With ωB97X-D3(BJ), we obtain for the transition state of the gas-phase ligand exchange SiH3N(CH3)2 + SiH(CH3)3 → SiH4 + Si(CH3)3(N(CH3)2) (S = 0 pathway) a magnitude of the imaginary vibrational frequency of 181 cm-1, a Si···Si separation in the additional bonding interaction between the two reactants of 2.87 Å, a Mayer bond order of the additional Si–Si bond between the two reactants of 0.16 and a Hirshfeld group charge Q of the atoms originating from the first reactant of 0.11 e. With ωB97X-D3(BJ), we obtain for the transition state of the gas-phase protolysis Nb((CH3)3CN)(N(CH3)2)3 + CH3CH(CH3)OH → Nb(CH3CH(CH3)O)((CH3)3CN)(N(CH3)2)2 + HN(CH3)2 (singlet path) a magnitude of the imaginary vibrational frequency of 545 cm-1 and a Hirshfeld group charge Q of the atoms originating from the first reactant of 0.02 e. With ωB97X-D3(BJ), we obtain for the gas-phase ligand-exchange TS for RuOF4 + AlI3 → RuOF3I + AlFI2 (singlet channel, step 2 out of 2) a magnitude of the imaginary vibrational frequency of 104 cm-1, a d(F–Al) of the additional bond between the reactants of 2.28 Å, a F-Al MBO (additional reactant–reactant bond) of 0.19 and a Hirshfeld group charge Q of the atoms originating from the first reactant of -0.09 e. Calculations on the transition state for the gas-phase protolysis reaction WOF3I + HI → WOF2I2 + HF (S = 0 pathway) with ωB97X-D3(BJ) yield a magnitude of the imaginary vibrational frequency of 662 cm-1 and a Hirshfeld group charge Q of the atoms originating from the first reactant of 0.02 e. Calculations on the transition state of the gas-phase abstraction Ga(C2H5)3 + NH2 → Ga(CH3CH)(C2H5)2 + NH3 (doublet path) with ωB97X-D3(BJ) yield a magnitude of the imaginary vibrational frequency of 1646 cm-1, a d(Ga–N) of the additional bond between the reactants of 2.02 Å, a Ga-N MBO (additional reactant–reactant bond) of 0.68, a Hirshfeld group charge Q of the atoms originating from the first reactant of 0.10 e and a net unpaired spin population on the atoms from the first reactant of 0.94. Calculations on transition state 2 along the aqueous HCl pathway cleaving Ti-O in Ti(OH)3-OSi(OH)3, a cluster representing a silicate of Ti (3 further explicit waters, etchant at 1 mol/L, its parts already together, a path on which the metal first binds the new group; at this point: H transfer) with B3LYP-D4/C-PCM yield a magnitude of the imaginary vibrational frequency of 549 cm-1. With ωB97X-D3(BJ), we obtain for the transition state of the gas-phase protolysis Sn(CH3O)2(CH3)2 + CH3OH → Sn(CH3O)3(CH3) + CH4 (singlet path) a magnitude of the imaginary vibrational frequency of 1333 cm-1 and a Hirshfeld group charge Q of the atoms originating from the first reactant of -0.01 e. Calculations on the transition state of the gas-phase ligand exchange ReF6 + SiH2Cl2 → ReClF5 + SiH2ClF (doublet path) with ωB97X-D3(BJ) yield a magnitude of the imaginary vibrational frequency of 144 cm-1, a Hirshfeld group charge Q of the atoms originating from the first reactant of -0.08 e and a net unpaired spin population on the atoms from the first reactant of 0.99. Calculations on the transition state of the gas-phase protolysis CrO2Cl2 + H2O2 → CrO2(OOH)Cl + HCl (singlet path) with ωB97X-D3(BJ) yield a magnitude of the imaginary vibrational frequency of 219 cm-1, a d(Cl–H) of the additional bond between the reactants of 2.12 Å, a Cl-H MBO (additional reactant–reactant bond) of 0.14 and a Hirshfeld group charge Q of the atoms originating from the first reactant of -0.13 e. Calculations on the transition state for the gas-phase protolysis reaction W(NH2)3Cl3 + NH3 → W(NH2)4Cl2 + HCl (singlet channel, step 2 out of 2) with ωB97X-D3(BJ) yield a magnitude of the imaginary vibrational frequency of 226 cm-1 and a Hirshfeld group charge Q of the atoms originating from the first reactant of -0.04 e. With ωB97X-D3(BJ), we obtain for the transition state for the gas-phase protolysis reaction MoI4 + N2H4 → Mo(NH2NH)I3 + HI (triplet pathway) a magnitude of the imaginary vibrational frequency of 700 cm-1, a Hirshfeld group charge Q of the atoms originating from the first reactant of -0.25 e and a net unpaired spin population on the atoms from the first reactant of 1.95. With ωB97X-D3(BJ), we obtain for the transition state of the gas-phase ligand exchange Sn(CH3)4 + GeH4 → SnH(CH3)3 + GeH3CH3 (singlet path) a magnitude of the imaginary vibrational frequency of 449 cm-1, a d(Sn–Ge) of the additional bond between the reactants of 2.95 Å, a Sn-Ge MBO (additional reactant–reactant bond) of 0.30 and a Hirshfeld group charge Q of the atoms originating from the first reactant of 0.04 e. With ωB97X-D3(BJ), we obtain for the transition state of the gas-phase protolysis Cu(dmap)2 + N2H4 → Cu(NH2NH)(dmap) + Hdmap (doublet path; Hdmap: 1-dimethylamino-2-propanol, dmap: 1-dimethylamino-2-propoxide) a magnitude of the imaginary vibrational frequency of 967 cm-1, a Hirshfeld group charge Q of the atoms originating from the first reactant of 0.06 e and a net unpaired spin population on the atoms from the first reactant of 0.96. With ωB97X-D3(BJ), we obtain for the transition state of the gas-phase abstraction Ti(N(CH3)2)2Cl2 + CH3 → Ti(CH3NCH2)(N(CH3)2)Cl2 + CH4 (doublet-state reaction) a magnitude of the imaginary vibrational frequency of 1588 cm-1, a Hirshfeld group charge Q of the atoms originating from the first reactant of 0.02 e and a net unpaired spin population on the atoms from the first reactant of 0.44. With ωB97X-D3(BJ), we obtain for the transition state of the gas-phase ligand exchange Ru(C2H5)Cp(CO)2 + BCl3 → RuCpCl(CO)2 + BCl2CH2CH3 (S = 0 pathway) a magnitude of the imaginary vibrational frequency of 146 cm-1 and a Hirshfeld group charge Q of the atoms originating from the first reactant of 0.51 e. With ωB97X-D3(BJ), we obtain for the transition state of the gas-phase oxidative addition Ru(cod)(CO)2 + SiH2Cl2 → RuH(SiHCl2)(cod)(CO)2 (singlet path; cod: 1,5-cyclooctadiene) a magnitude of the imaginary vibrational frequency of 145 cm-1 and a Hirshfeld group charge Q of the atoms originating from the first reactant of 0.05 e.